Calculated properties

| Compound | Method | Remark | Harmonic heat capacity at 500 K [J/(g K)] | Harmonic heat capacity at 600 K [J/(g K)] |
|---|---|---|---|---|
| a-Zr–Ti–Al (50 at.% Zr, 31 at.% Ti and 19 at.% Al) | r2SCAN meta-GGA | a learned potential made the glass | 0.371 | 0.374 |